DFT-r2SCAN predicts that a neutral Sc antisite on the Zn site in MgSc2Zn (#123) (supercell of 32 atoms) has a mean outward shift of the defect site's first shell of neighbours of 0.148 Å and a largest shift of a host atom of 0.170 Å. r2SCAN+rVV10 gives a neutral Cl-site vacancy (site 2 of 3) in tin(II) chloride (SnCl2) (#12) (supercell of 27 atoms) a mean outward shift of the defect site's first shell of neighbours of -0.358 Å and a largest shift of a host atom of 1.302 Å. DFT-r2SCAN predicts that a neutral Y-site vacancy in La2Pt2Y (#127) (supercell of 30 atoms) has a mean outward shift of the defect site's first shell of neighbours of 0.237 Å and a largest shift of a host atom of 0.238 Å. DFT-r2SCAN predicts that a neutral Mo antisite on the Ti site (site 1 of 2) in C3MoSiTi (#156) (supercell of 48 atoms) has a mean outward shift of the defect site's first shell of neighbours of -0.048 Å and a largest shift of a host atom of 0.055 Å. DFT-r2SCAN gives a neutral Cu-on-Al antisite in BaCu2Al3 (P6/mmm) (36-atom cell) a mean outward shift of the defect site's first shell of neighbours of -0.025 Å and a largest shift of a host atom of 0.046 Å. DFT-r2SCAN gives a neutral Al antisite on the In site (site 2 of 3) in AlIn3N8Sc4 (#6) (supercell of 32 atoms) a mean outward shift of the defect site's first shell of neighbours of -0.118 Å and a largest shift of a host atom of 0.142 Å. DFT-r2SCAN gives a neutral P-site vacancy in indium(III) phosphide (InP) (supercell of 32 atoms) a mean outward shift of the defect site's first shell of neighbours of -0.220 Å and a largest shift of a host atom of 0.220 Å. DFT-r2SCAN predicts that a neutral Ti-site vacancy (site 3 of 3) in O12TaTi5 (#12) (supercell of 36 atoms) has a mean outward shift of the defect site's first shell of neighbours of 0.157 Å and a largest shift of a host atom of 0.194 Å. r2SCAN+rVV10 predicts that a neutral Bi-site vacancy in Bi2PbS4 (#166) (supercell of 28 atoms) has a mean outward shift of the defect site's first shell of neighbours of 0.139 Å and a largest shift of a host atom of 0.284 Å. DFT-r2SCAN gives a neutral Y-site vacancy in B2Pt6Y (#191) (supercell of 54 atoms) a mean outward shift of the defect site's first shell of neighbours of 0.007 Å and a largest shift of a host atom of 0.025 Å. DFT-r2SCAN gives a neutral Ge-site vacancy (4-fold site) in AuBa2Ge3In4 (#115) (supercell of 30 atoms) a mean outward shift of the defect site's first shell of neighbours of -0.106 Å and a largest shift of a host atom of 0.113 Å. DFT-r2SCAN predicts that a neutral vanadium antisite on the Al site in AlV2 (#139) (supercell of 27 atoms) has a mean outward shift of the defect site's first shell of neighbours of -0.038 Å and a largest shift of a host atom of 0.118 Å. DFT-r2SCAN gives a neutral Tl antisite on the Ba site in Ba2Cl2PTl (#187) (supercell of 24 atoms) a mean outward shift of the defect site's first shell of neighbours of 0.202 Å and a largest shift of a host atom of 1.649 Å. DFT-r2SCAN gives a neutral Te antisite on the Zr site (next to 12 Zr) in TeZr7 (#225) (supercell of 32 atoms) a mean outward shift of the defect site's first shell of neighbours of 0.071 Å and a largest shift of a host atom of 0.071 Å. DFT-r2SCAN predicts that a neutral Y-on-In antisite (next to 6 Rh) in Y2Rh3PdIn2 (P3m1) (32-atom cell) has a mean outward shift of the defect site's first shell of neighbours of 0.031 Å and a largest shift of a host atom of 0.159 Å. DFT-r2SCAN gives a neutral Ag antisite on the Al site (next to 8 Al and 4 Ti) in AgAl9CuTi (#99) (supercell of 24 atoms) a mean outward shift of the defect site's first shell of neighbours of -0.011 Å and a largest shift of a host atom of 0.038 Å.